When the Se$_{\mathrm{O}}$ defect in monoclinic hafnia (O site surrounded by 4 Hf atoms averaging 2.20 Å away, m$_{tot}$(q = +4) = 0 μB, m$_{tot}$(q = +3) = 1 μB, q = +3 not in its ground-state configuration) is calculated with HISS (remark: it has rearranged away from the named sites; one charge is never the lowest (negative U); an unsure charge correction; the host also self-traps holes; such barriers missed their lab check, and real ones can be far lower), the ΔE$_{b}$ for hole capture, q = +3 (classical, from potential energy curves along the configuration coordinate) is 0.11 eV and the ΔE$_{b}$ for h⁺ capture (Marcus), initial charge state +3 is 0.10 eV.